Computed values

BiSO (I4/mmm)
functional: HSE06
remark: doubtful: it includes the strain energy of another functional's geometry
formation energy: -0.8 eV atom⁻¹

AsH4Br (P4/nmm)
functional: rev-vdW-DF2
CBM effective mass: 0.73 m_0